DFT results

Compound; Symmetry; Case; Theory; Remark; Result; expt.
Mg2RuH6; Fm-3m; -; DD-PBE0; -; computed E_g 4.9 eV; -
Ni3InSn2; P6/mmm; -; WC; doubtful; density of electronic states g(E) within roughly 0.2 eV on either side of the Fermi level 0.363 states/eV per atom; -
CdHg2Zn2S5; R3m; -; PET-MAD-S 1.6 (machine-learned potential); -; cell volume per atom 23 A^3/atom; -
ZnHgSn2O6; R3; -; mTASK; -; computed E_g 1.7 eV; -
PbMgC2O6; R-3; keeping the BaMgC2O6 lattice; r2SCAN; without LO-TO splitting; top zone-centre optical mode 1412 1/cm; -
TaAs2; P4/nmm; -; WC; -; cell volume per atom 18 A^3/atom; -
WRu2Ni; P4/mmm; -; PBEsol; -; lowest optical-branch frequency at the BZ center (negative for an imaginary mode) 119.9 1/cm; -
Sr2ZnCdO2S2; Cm; -; DD-r2SCANH; -; computed E_g 4.1 eV; -
PtCu; Pm-3m; -; BEEF-vdW; without LO-TO splitting; top zone-centre optical mode 198 1/cm; -
ZrMo2N3; P4/mmm; -; LDA; doubtful: it includes the strain energy of another functional's geometry; E_form -1.0 eV/atom; -
ZnO; F-43m; -; HSE06; -; computed E_g 2.4 eV; band gap = 3.27 eV (zinc blende)
half-Heusler HfPtPb; F-43m; -; r2SCAN; -; cell volume per atom 22 A^3/atom; -
TaPt5; C2/m; +3% biaxial strain in the (001) plane; r2SCAN; -; cell volume per atom 16 A^3/atom; -
Zn3Al2S5Se; R3; -0.5% biaxial strain in the (0001) plane; r2SCAN; -; ε_zz (z normal to the (0001) plane) 0.247 %; -
Pb6S5Se; C2/m; -; r2SCAN+SOC; -; E_form -0.6 eV/atom; -
Ba2Ta2O7; Imma; under +3.6% shear between [001] and [010]; r2SCAN; without LO-TO splitting; top zone-centre optical mode 866 1/cm; -